Formula	System	Method	Remark	Result
aqueous-phase Si–Cl scission of SiCl3-Cl by the OH⁻ ion	extra explicit waters: 3, etchant: 1 M, mechanism: associative	ωB97M-V/C-PCM//B3LYP-D4	this method missed its lab check	Gibbs free energy of activation ΔG‡ at 25 °C for the greatest climb from the reactants or any previously reached minimum 48.8 kJ/mol; base-10 logarithm of the per-bond Eyring rate in s⁻¹ at 25 °C and an etchant concentration of 1 mol L⁻¹ 4.2
the aqueous oxidation of the Ge-Ge bond of GeH2(GeH3)-GeH3 (a cluster model of germanium) by H2O2 with F⁻	3 further explicit waters, etchant at 1 mol/L, its parts already together, one-step oxidation	PBE0-D3(BJ)/SMD//B3LYP-D4	this method missed its lab check; ωB97M-V's barriers for Ge and SiGe are far above those from measured etch rates	Gibbs free energy of activation ΔG‡ at 25 °C for the greatest climb from the reactants or any previously reached minimum 148.9 kJ/mol; log10 of the Eyring rate constant per bond (s⁻¹) at 25 °C and 1 M preassociated etchant -13.3
aqueous-phase scission of the silicon–oxygen bond in Si(OSiH3)2(OH)-OSiH3 (a molecular model for SiO2) by H2O2 (whose oxygen–oxygen bond stays intact)	extra explicit waters: 3, etchant: 1 M, mechanism: associative	ωB97M-V/C-PCM//B3LYP-D4	this method missed its lab check	Gibbs free energy of activation ΔG‡ at 25 °C for the greatest climb from the reactants or any previously reached minimum 87.2 kJ/mol; base-10 logarithm of the per-bond Eyring rate in s⁻¹ at 25 °C and an etchant concentration of 1 mol L⁻¹ -2.5
attack of two HF molecules in water that cleaves the Zr–O bond of Zr(OH)3-OZr(OH)3 (a molecular model of ZrO2)	1 M pre-complexed etchant, +3 explicit H2O, new metal-ligand bond forms first	r2SCAN-D4/SMD//B3LYP-D4	this method missed its lab check; the metal has fewer neighbors than in many solids, so may react far more easily than its film; the metal may hold too few waters; ωB97M-V's barriers on metals are below measured ones; forms with a further bridge, which can be much lower, were left out	Gibbs free energy of activation ΔG‡ at 25 °C for the greatest climb from the reactants or any previously reached minimum 45.8 kJ/mol; log10 of the Eyring rate constant per bond (s⁻¹) at 25 °C and 1 M preassociated etchant 4.8